rearranged form of amorphous SiO2 with free OH, then modified (added HCl: 4.1 per nm²), recoil ejection of SiCl2 from the surface, kick along the outward normal to the group SiCl2 as a whole, which has 2 Si-O bonds to the surface and whose Si lies 1.29 Å below the highest atom, 1.45 nm² cell at 0 K, one trajectory after a recoil of 32.21 eV
functional: r²SCAN molecular dynamics
remark: a learned potential made the glass
normal translational energy of SiCl2 at t = 56.72 fs: 13.89 eV
normal translational energy of SiCl2 at t = 67.22 fs: 13.01 eV
normal translational energy of SiCl2 at t = 76.22 fs: 12.67 eV
normal translational energy of SiCl2 at t = 86.72 fs: 12.50 eV